Computed values

monoclinic ZrO₂(-111) hydroxylated to 4.5 bridged OH groups/nm², surface Zr atom (bonded to 6 O, and to N of the adsorbate; 1.6 Å below the adsorbate-free surface's top heavy atom) beside intact adsorbed SiH2(NHtBu)2, coverage 0.75 per nm²
functional: r2SCAN+rVV10
remark: a bond of the surface opens
shortest bond length Zr-O: 2.01 Å
longest bond length Zr-O: 2.46 Å
bond length Zr-N (to the adsorbate): 2.51 Å